AlN(10-10) with all Al on-top sites singly occupied by NH₂ and all N on-top sites by H, band of the symmetric N-H stretch of hydrogen-bonded NH2 bonded to Al (2 modes per cell) at the reacting site after the step N-H* + N-Hf(NH2)3* → (N)2Hf(NH2)2* + NH3 (earlier: HfCl4 binds at N-H and loses Cl as HCl, then NH3 replaces the grafted group's Cl with NH2, releasing HCl (three times)), 0.9 nm² per periodic cell
functional: r2SCAN+rVV10
remark: the product may have lower forms; rough for a hydrogen-bonded group
anharmonic vibrational frequency in the Morse approximation: 3270 cm^-1

hydroxylated (001) surface of monoclinic HfO₂ with 7.6 bridging OH groups per nm², band of the O-H stretch of weakly hydrogen-bonded OH bonded to two Hf (one mode per cell) at the reacting site before the step O-H* + O-HfCl3* → (O)2HfCl2* + HCl (earlier: HfCl4 binds at O-H and loses Cl as HCl; one surface proton had also moved), 1.1 nm² per periodic cell
functional: r2SCAN+rVV10
remark: such values missed their lab check in r2SCAN+rVV10; rough for a hydrogen-bonded group
anharmonic vibrational frequency in the Morse approximation: 3533 cm^-1

hydroxylated α-cristobalite SiO₂(101) (single silanols, 4.9 OH/nm²), band of the symmetric N-H stretch of weakly hydrogen-bonded NH2 bonded to N (mixed with the N-H stretch of NH bonded to Mo and N; one mode per cell) at the reacting site after the step O-MoCl4* + N2H4 → O-MoCl3(NHNH2)* + HCl (earlier: MoCl5 binds at O-H and loses Cl as HCl), 1.6 nm² per periodic cell
functional: r2SCAN+rVV10
remark: such values missed their lab check in r2SCAN+rVV10; the product may have lower forms; rough for a hydrogen-bonded group
anharmonic vibrational frequency in the Morse approximation: 3261 cm^-1

β-Si₃N₄(0001) with 6.0 NH₂/nm² and 6.0 NH/nm², band of the antisymmetric N-H stretch of hydrogen-bonded NH2 bonded to Si (one mode per cell) at the reacting site after the step Ru(chd)(CO)3 → Ru(chd)(CO)2* + CO (chd = 1,3-cyclohexadiene), 1.5 nm² per periodic cell
functional: r2SCAN+rVV10
remark: such values missed their lab check in r2SCAN+rVV10; the product may have lower forms; rough for a hydrogen-bonded group
anharmonic vibrational frequency in the Morse approximation: 3484 cm^-1

GaN(10-10) with all Ga on-top sites singly occupied by NH₂ and all N on-top sites by H, band of the symmetric N-H stretch of weakly hydrogen-bonded NH2 bonded to Ga and Hf (one mode per cell) at the reacting site after the step N-H* + HfCl4 → N-HfCl3* + HCl, 1.0 nm² per periodic cell
functional: r2SCAN+rVV10
remark: the product may have lower forms; rough for a hydrogen-bonded group
anharmonic vibrational frequency in the Morse approximation: 3234 cm^-1